Formula  System  Functional  Remark  σxx of the identically strained bulk (x ∥ 4.89 Å in-plane lattice vector, tensile > 0) [GPa]  σ22 for bulk material strained to match the film (axis 2 in-plane and perpendicular to the 4.89 Å cell edge, tension positive) [GPa]  Absolute off-diagonal in-plane stress σxy of the equally strained bulk crystal (x ∥ 4.89 Å lattice vector) [GPa]
a free-standing (112) film of 8 cation layers cut from tetragonal (P42/nmc) HfO2  indexed on a 3.6 × 3.6 × 5.2 Å cell, at -3% biaxial strain, bare  r2SCAN+rVV10  not checked against measurements  -16.29  -5.45  0.02